* 2×1-reconstructed silicon (100) surface with each dimer capped by one OH and one H, every OH at the same end along the row, reaction O-H* + O-Ta(NMe2)4* → (O)2Ta(NMe2)3* + HNMe2 (later ligand exchange; following O-H* + Ta(NMe2)5 → O-Ta(NMe2)4* + HNMe2; the grafted Ta is bonded to one O of the surface), 1.18 nm² cell: HSE06-D3(BJ)//r2SCAN+rVV10 (remark: its k-points omit Γ, so the gap may be too wide; may be largely strain) calculated post-reaction bandgap of the thin slab with surface states included and any volatile product desorbed 1.97 eV, slab HOMO energy vs. vacuum after reaction (any gas-phase product removed) -4.69 eV, E_LUMO − E_vac of the slab after reaction, with any gaseous byproduct removed -2.72 eV
* amorphous phase of In-Ga-Zn-O with 5:1:6 cation stoichiometry, In atom (with a share of the trapped electrons; neighbours O at 2.08, 2.17, 2.23 and 2.39 Å; nearest metal In at 2.96 Å; 3.98 Å from the defect) at an O vacancy holding one H (charge -1; as H on metal; the missing O was bonded to 4 Zn; nearest metals Zn at 1.8 Å, Zn at 1.9 Å, Zn at 2.1 Å, Zn at 2.1 Å and Ga at 3.5 Å): LAK on r2SCAN geometries (remark: such values missed their lab check, which had only other elements; a learned potential made the glass; it may ionize in a larger cell; metals trap two of the electrons, and in HSE06 such forms are almost never as stable as charge +1) ¹¹⁵In nuclear quadrupole coupling constant (C_Q) -289 MHz, quadrupolar asymmetry parameter ηQ 0.29
* amorphous indium-zinc oxide (1:5 In:Zn), O atom (bonded to 3 Zn; 2.91 Å from the defect) at interstitial H (charge -1; as H on metal; nearest metals Zn at 1.7 Å, Zn at 1.7 Å, Zn at 2.1 Å, Zn at 2.6 Å and In at 3.1 Å): DFT (r2SCAN) (remark: such values missed their lab check; a learned potential made the glass; usually not the lowest form at this charge) ¹⁷O quadrupolar coupling constant C_Q 4.58 MHz, quadrupolar asymmetry parameter ηQ 0.43
* wurtzite gallium(III) nitride, complex of calcium replacing gallium and arsenic replacing nitrogen (Ca(Ga)–As(N)), charge +2, spin 1/2, about C1 symmetry, nucleus: Ga with 3 N at 1.91 to 1.93 Å and 1 As at 2.36 Å, 2.36 Å from the atom with the most spin: hybrid DFT (HSE06) ⁶⁹Ga quadrupole coupling constant 26.1 MHz, electric field gradient asymmetry parameter 0.14, integrated spin magnetization in the atom's Voronoi volume 0.031 electrons, net p-electron spin within the atom's projector augmented-wave sphere 0.014 electrons, atomic d spin population ρd (PAW sphere) 0.006 electrons
* Al substituting for Co at the coincidence interface of Si-terminated CoSi2(111) with bcc Ta(110), one solute atom per 1.22 nm², matched at 5:8 surface cells, rotated by 24.7°, Ta strained by 0.5% and -1.5%: DFT-PBEsol (remark: the same calculation in r2SCAN missed its lab check; an idealized interface, with no sites tried inside the Ta; the conductor would break within itself first) effect of solute on work of separation, per solute atom, Rice-Wang (positive = cohesion-enhancing, negative = embrittling), Ta-side fracture surface carrying the solute 0.06 eV
* CCH₂CHCC adsorbate on Ir(100): optB88-vdW//rev-vdW-DF2 (remark: the same calculation in rev-vdW-DF2 missed its lab check) ΔE_form (ref. CH₄(g) and H₂(g)) 4.54 eV
* Ag/Hf(0001) (single adatom, B step, triangular microfacet): RPBE (remark: the same calculation in r2SCAN+rVV10 missed its lab check on metal adatoms) atomic adsorption energy at the ascending step edge, relative to the free atom (negative if bound) -2.753 eV
* reaction Cu(C2H4)* → Cu* + C2H4* on Al/Cu-terminated θ-CuAl2(101): rev-vdW-DF2 (remark: this method puts whole depositions too far uphill) surface reaction energy ΔE, each adsorbate in its own cell 0.06 eV
* non-crystalline Hf₂Si₂O₅N₂, reaction Si-O + HBr → Si-Br + H-O of one molecule with one Si-O bond, at one 1.68 Å bond picked as typical, with the attacked Si bonded to 2 O and 2 N, and the leaving O to 1 Si and 2 Hf at angles of 92° and 127° to the bond: r2SCAN+rVV10 (remark: a learned potential made the glass; the molecule falls apart with no barrier; the attacked bond doesn't fully break) calculated supercell band gap at Γ in the product state 3.15 eV
* HfZrO₄ (HZO) in Pc, complex of aluminum replacing hafnium and aluminum replacing hafnium (Al(Hf)–Al(Hf)), polar orthorhombic phase, Hf and Zr in alternate (001) planes, charge -1, spin 1/2, about C1 symmetry, nucleus: O with 1 Al at 1.86 Å and 1 Zr at 2.22 Å, with the most spin: hybrid DFT (HSE06) (remark: this charge is never the stable one) principal component of A(¹⁷O) with the smallest absolute value 65.7 MHz, ¹⁷O HFC principal value Aii (second largest in magnitude) 66.3 MHz, principal component of A(¹⁷O) with the largest absolute value -274 MHz, A_iso^core(¹⁷O) 97.4 MHz
* gas-phase protolysis MoH2Cp2 + CH3CH2OH → MoH(CH3CH2O)Cp2 + H2: transition-state theory with Eckart tunneling on PW6B95-D3(BJ)//ωB97X-D3(BJ) (remark: the same calculation in ωB97M-V missed its lab check on rates) log10 rate constant (cm3 molecule-1 s-1, 100 °C, high-P limit) -44.6, log10 rate constant (cm3 molecule-1 s-1, 200 °C, high-P limit) -38.4, log10 rate constant (cm3 molecule-1 s-1, 300 °C, high-P limit) -34.2, log10 rate constant (cm3 molecule-1 s-1, 400 °C, high-P limit) -31.2
* gas-phase dissociative ionization e⁻ + Ru(acac)2(cod) → Ru(acac)(cod)⁺ + acac + 2 e⁻, acac: acetylacetonato, cod: 1,5-cyclooctadiene: r2SCAN-D4//ωB97X-D3(BJ) (remark: not checked against measurements) thermochemical reaction threshold ΔE(0 K) 9.26 eV
* 2-atom In nucleus on a Pt(111) substrate, lowest flat-lying form: r2SCAN+rVV10 (remark: the program warned about an electronic state) min. d(In–In), intracluster 3.54 angstrom, shortest adsorbate–Pt(surface) distance 2.71 angstrom, cluster net charge from Bader analysis 1.21 e, ms of the cluster (Hirshfeld, net) 0.0 μ_B, adhesion energy of the cluster to the support, without cluster relaxation energy (positive = attractive) 7.05 eV
* gaseous HfC10H27N3Si in the saturated vapor over solid Hf2(C6H15NSi)2(NMe2)4 (C6H15NSi has SMILES CC(C)(C)[Si](C)(C)[N-2]), molecular crystal, space group P21/c, 2 formula units per primitive cell: r2SCAN-D4//rev-vdW-DF2 (remark: the same calculation in rev-vdW-DF2 missed its lab check on differences between like compounds; melting and decomposition are ignored; this method overstates metal-organics' vapor pressures, on average over tenfold) amount fraction at the temperature at which the equilibrium vapour pressure is 1 Torr 1.2e-31
* orthorhombic ZrSi₂ (zirconium disilicide) in Cmcm, bound S–vacancy pair, with the vacancy on the Si site,, the lowest of the inequivalent Si sites, S next to 8 Si and 4 Zr, including the vacancy's formation, S taken from S2 gas, removed Si referred to the pure element: r2SCAN+rVV10 on rescaled r2SCAN geometries (remark: not checked against measurements) E_sol (no ZPE) -0.39 eV, E_sol incl. r2SCAN ZPE -0.38 eV
* short-circuited TiN(111)/wz-Al₀.₆₇Sc₀.₃₃N(0001)/TiN(111) heterostructure with each electrode terminated by its Ti plane, 8 cation planes thick, ordered alloy with zigzag chains of the rarer cation, rock-salt TiN strained to fit the film, abrupt single-domain model, polarized from bottom to top, with one added N atom in the bottom electrode, one per 55 Å², neutral cell: r2SCAN+rVV10 (remark: not checked against measurements; the electrode is strained by up to 5.6%; an electrode reconstructed; the added atom left the layer that it was put in) nearest Ti neighbor distance of the added N, relaxed geometry 1.89 angstrom, distance from the added N to the nearest N (after relaxation) 1.30 Å